Simulation summary

According to GGA-PBE, Sn₃HfF₁₀ (tin hafnium fluoride) (#47) (external pressure of 3 GPa) has a me* of 0.43 m₀.